Computed values

When CaCuO4Pt [Imma, #74] is calculated with TASK, the largest single-site spin moment (m_max) is 0.610 μ_B and the median energy of optical transitions is 6.154 eV. We ran DFT (r2SCAN) on Vac_Ti (q = 0) in TiV3 [Fm-3m, #225] (32-atom cell) and found that its DOS near EF (about ±0.4 eV) is 1.578 states/eV per atom.